Simulation summary

At the DFT (r2SCAN) level, the F–S complex (F_O–S_O) in monoclinic Ga2O3 (defect charge +1, O site with CN = 3, host d(O–Ga) = 1.84–1.94 Å) shows a Bader charge of Ga (one atom 3.3 Å from the defect's centre) of 2.01 e, a Bader charge of O (one atom 3.3 Å from the defect's centre) of -1.31 e, a Bader charge of O (mean over 2 atoms 3.5 Å from the defect's centre) of -1.30 e, a Bader charge of O (mean over 2 atoms 3.6 Å from the defect's centre) of -1.29 e, a Bader charge of Ga (one atom 3.6 Å from the defect's centre) of 1.91 e and a Bader charge of O (one atom 4.1 Å from the defect's centre) of -1.29 e.
According to r²SCAN on r²SCAN+rVV10 geometries, a surface Ga atom (bonded to 3 As and S; 1.5 Å below the surface's top heavy atom; one of 8 alike) of GaAs(100)-(2×2), ending in As-S pairs has a Bader charge of Ga (ground state) of 0.77 e and a Bader charge of Ga (with the core hole, counting its charge) of 0.70 e.
According to DFT (r2SCAN), the F–F complex (F_i–F_i) in gallium nitride GaN (charge -2, atom: Ga with 2 F at 1.91 Å and 3 N at 1.96 to 1.97 Å, 1.9 Å from the defect) has a Bader charge of Ga (ground state) of 1.76 e and a change in the Bader charge of Ga (from the perfect crystal) of 0.15 e.
At the r²SCAN on r²SCAN+rVV10 geometries level, a surface Ga atom (bonded to 3 O, and to F of the adsorbate; 1.1 Å below the adsorbate-free surface's top heavy atom) beside intact adsorbed MoF6 on bare a-InGaZnO4 (at a coverage of 0.86/nm²) (remark: one small patch, and a learned potential made the glass; partly dissociated, with a bond stretched by over 18%; a bond of the surface opens) shows a Bader charge of Ga (ground state) of 1.99 e and a Bader charge of Ga (with the core hole, counting its charge) of 2.40 e.